At the DFT (r2SCAN) level, LiAlGeSi6As2 (P21/m) shows a theoretical band gap of 0.6 eV.
According to isotropic Eliashberg theory in r2SCAN, tantalum diboride (R-3m, rhombohedral) has a superconducting temperature by isotropic Eliashberg theory in r2SCAN of 0.0 K.
At the DFT (r2SCAN) level, Zr<sub>3</sub>NbNi<sub>2</sub>N (Fd-3m, cubic) shows a density of 7.64 g/cm³, an energy above competing phases of -1 meV/atom, a cohesive energy of 6.19 eV/atom and a states at Fermi level of 0.77 per eV per atom.
According to Meep, on r2SCAN, HfZrC<sub>2</sub> (R-3m, rhombohedral) has a wire-grid extinction ratio at 248 nm of 38.8 dB and a wire-grid transmittance at 248 nm of 43 %.